Calculated properties

Nb4VMn5 intermetallic (P4/mmm, tetragonal), (110) surface plane, 8.5 Å thin film
functional: r2SCAN+rVV10
remark: doubtful
γ_surf: 2.50 J/m²

ordered Mg0.8Cd0.2Te (11-20) (R3m, rhombohedral), 6.8 Å thin film
functional: vdW-DF-C09
E_vac − E_VBM: 5.61 eV

MgLaIrGe2 (I-4m2), (100) surface, 6.2 Å film
functional: HSE06
average DOS within approximately ±0.2 eV of the Fermi level: 0.473 states/eV per atom

Cu4HfZrTe6 (Cm)
functional: MACE-MPA-0 (machine-learned potential)
Hill-averaged shear modulus GH: 18.13 GPa
aggregate Young's modulus Y (VRH): 45.60 GPa
maximum phonon frequency at Γ (simulation cell): 199.3 1/cm
mixing enthalpy with respect to C2/m Cu2HfTe3 and C2/m Cu2ZrTe3: -0.399 meV atom⁻¹
Hill-averaged Poisson ratio: 0.258
isotropic aggregate VP: 2.825 km s⁻¹

Zr8NO2 (10-10) (P-3m1, trigonal), 5.8 Å thin film
functional: r²SCAN
γ_surf: 1.58 J/m²

Y4ScAg5 intermetallic (P4/mmm, tetragonal), (110) surface plane, 7.4 Å thin film
functional: HSE03
calculated band gap Eg: 0.00 eV

Hf6InN (hafnium indium nitride) (R-3, rhombohedral)
functional: r2SCAN-L
remark: doubtful: it includes the strain energy of another functional's geometry
formation energy: -0.52 eV/atom

Ba3AlO (Pm-3m)
functional: MACE-MPA-0 (machine-learned potential)
Hill-averaged shear modulus GH: 20.35 GPa
aggregate Young's modulus Y (VRH): 50.31 GPa
elastic modulus C11: 59.20 GPa
elastic modulus C12: 18.05 GPa
elastic modulus C44: 20.20 GPa
Hill-averaged Poisson ratio: 0.236

TiSn2TaS8, neutral S vacancy (next to 1 Sn and 2 Ta) in a sheet, 36-atom cell
functional: HISS+SOC
average DOS within approximately ±0.4 eV of the Fermi level: 0.124 states/eV per atom

Ba2SrAg intermetallic (R3m, rhombohedral), (11-20) surface plane, 6.8 Å thin film
functional: PBEsol
γ_surf: 0.43 J/m²

CaOBr, Se_Br center in a sheet, 1/8 substitution
functional: r2SCAN+rVV10
remark: doubtful
conduction band minimum below the vacuum level: 6.55 eV

Al4HfZr2C6 (aluminum hafnium zirconium carbide) (R-3m, rhombohedral), (0001) surface plane, 16.3 Å thin film
functional: HSE06
average DOS within approximately ±0.2 eV of the Fermi level: 0.128 states/eV per atom

TiZn3 intermetallic (P6_3/mmc, hexagonal)
functional: MS0
remark: doubtful: it includes the strain energy of another functional's geometry
formation energy: -0.22 eV/atom

Y3Cu2Au intermetallic (P4/mmm, tetragonal)
functional: PET-MAD-S 1.6 (machine-learned potential)
Hill-averaged shear modulus GH: 32.27 GPa
aggregate Young's modulus Y (VRH): 84.52 GPa
elastic modulus C11: 117.6 GPa
elastic modulus C12: 51.34 GPa
elastic modulus C13: 52.90 GPa
elastic modulus C33: 116.5 GPa

Fe4NiAl5 (P4/mmm), (110) surface, 4.0 Å film
functional: PBEsol
γ_surf: 2.02 J/m²

Zr2CuGe4 (zirconium copper germanide) (Cmcm, orthorhombic), (001) surface plane, 5.6 Å thin film
functional: r²SCAN
average DOS within approximately ±0.2 eV of the Fermi level: 0.489 states/eV per atom

ordered Ti5Ge1.5Si1.5 (P-62m, hexagonal), neutral V_Ti center (5-fold site), pure-element reservoirs, 32-atom supercell
functional: HSE06
remark: doubtful: it includes the strain energy of another functional's geometry
formation energy: 3.58 eV

rock-salt burnt lime, Re_Ca center, 1/16 substitution
functional: r²SCAN
net μ_spin per cell: 1 Bohr magnetons

InCrO2 (indium chromium oxide) (R-3m, rhombohedral), (11-20) surface plane, 6.0 Å thin film
functional: r²SCAN
largest atomic spin magnetic moment: 2.571 Bohr magnetons

Sc8TaSbS4 (Amm2)
functional: r²SCAN
average DOS within approximately ±0.4 eV of the Fermi level: 0.682 states/eV per atom
Hill-averaged shear modulus GH: 35.66 GPa
aggregate Young's modulus Y (VRH): 93.39 GPa
Hill-averaged Poisson ratio: 0.309
isotropic aggregate VP: 5.342 km s⁻¹
polycrystalline shear wave velocity: 2.806 km s⁻¹

FeIr2 intermetallic (P-3m1, trigonal), (11-20) surface plane, 6.7 Å thin film
functional: r²SCAN
average DOS within approximately ±0.2 eV of the Fermi level: 1.015 states/eV per atom
spin polarization near EF: -7.89 %
largest atomic spin magnetic moment: 3.378 Bohr magnetons

IrNi intermetallic (R-3m, rhombohedral), Au_Ni center, 1/16 substitution
functional: mBEEF
remark: doubtful: it includes the strain energy of another functional's geometry
substitution energy E_sub: 1.05 eV

SrCo2GeN (100) (Cmcm, orthorhombic), 5.8 Å thin film
functional: HSE06
calculated band gap Eg: 0.00 eV

W3Mo2 (Fmmm)
functional: PBEsol
formation energy: 0.00 eV/atom